{"formula": "interstitial H near the interface of Al2SiO5 on GaN(0001)", "case": "2.4 Å into the GaN from interface 2, the N face, (000-1), of GaN against Al2SiO5, bonded to 1 Ga + 1 N at charge +1, bonded to 2 Ga at charge -1", "xc": "HSE06", "remark": "one site in one model; one charge is only metastable; this method missed its lab check", "+1/-1 CTL referenced to the VBM of amorphous Al2SiO5 [eV]": 4.19, "E_C − E_t (+1/-1, a-Al2SiO5) [eV]": 1.52}